Calculated properties

When the (100) surface of Ag2Te2Se (C2/m) (13.8 Å film) is calculated with LDA, the work function is 5.2 eV.
We ran HISS on the (100) surface plane of Ti₂Pd₂In (P4/mbm, no. 127) (3.7 Å slab) and found that its work function is 4.0 eV.